## ScMg₂S₃ in P3̄m1
r2SCAN meta-GGA results
scandium 3d occupation number per atom: 1.9
sulfur 3p occupation number per atom: 5.2
sulfur 3p band centre (filled states only, Fermi level at zero): -5.43 eV

## Ir₇Ho₄Ge₆ in Im3̄m
r2SCAN meta-GGA results
germanium 4p occupation number per atom: 2.9
germanium 4p band centre (filled states only, Fermi level at zero): -3.80 eV

## indium monoxide in I4/mmm
r2SCAN meta-GGA results
indium 5s occupation number per atom: 0.8
centroid of the occupied In 5s PDOS (E_VBM = 0): -4.81 eV
indium 5p occupation number per atom: 1.0
centroid of the occupied In 5p PDOS (E_VBM = 0): -2.88 eV
oxygen 2p occupation number per atom: 4.9
centroid of the occupied O 2p PDOS (E_VBM = 0): -3.24 eV

## MoLaSr₂O₆ in P2₁/c
r2SCAN+U results
oxygen 2p occupation number per atom: 5.0
centroid of the occupied O 2p PDOS (E_VBM = 0): -3.21 eV

## ZrLi₂K₂Se₄ in C2/m
r2SCAN meta-GGA results
potassium 3p occupation number per atom: 6.0
centroid of the occupied K 3p PDOS (E_VBM = 0): -13.61 eV
zirconium 4d occupation number per atom: 2.6
selenium 4p occupation number per atom: 5.0
centroid of the occupied Se 4p PDOS (E_VBM = 0): -1.76 eV

## VTiCAs in P6̄m2
r2SCAN meta-GGA results
arsenic 4s occupation number per atom: 1.6
arsenic 4s band centre (filled states only, Fermi level at zero): -11.56 eV
arsenic 4p occupation number per atom: 3.7
arsenic 4p band centre (filled states only, Fermi level at zero): -3.75 eV

## ZnMoTa₂ in P4/mmm
r2SCAN meta-GGA results
tantalum 5d occupation number per atom: 4.1
tantalum 5d band centre (filled states only, Fermi level at zero): -2.35 eV
molybdenum 4d occupation number per atom: 5.4
molybdenum 4d band centre (filled states only, Fermi level at zero): -2.41 eV
zinc 3d occupation number per atom: 9.9
zinc 3d band centre (filled states only, Fermi level at zero): -7.44 eV

## C₁₂H₁₁Br₂NO₂ in P1̄
r2SCAN+rVV10 results
carbon 2p occupation number per atom: 2.6
centroid of the occupied C 2p PDOS (E_VBM = 0): -5.73 eV
hydrogen 1s occupation number per atom: 0.7
centroid of the occupied H 1s PDOS (E_VBM = 0): -5.96 eV
oxygen 2p occupation number per atom: 4.3
centroid of the occupied O 2p PDOS (E_VBM = 0): -4.82 eV